Calculated properties

ScFe₁₀Si₂ (Immm); r²SCAN; bulk modulus B 149 GPa
ordered Hf₀.₇₅Ti₀.₂₅N (R3̄m); r2SCAN, with independent particles; extinction coefficient κ of the film at a wavelength of 365 nm 0.85; film refractive index at 365 nm 0.95
MgTeO₃ (Pbca); r2SCAN with the gap of HSE06, with independent particles; extinction coefficient κ of the film at a wavelength of 248 nm 0.04; film refractive index at 248 nm 2.43
ordered CuInTe₀.₅S₁.₅ (C2); HSE; magnetic moment 0.00 μB per atom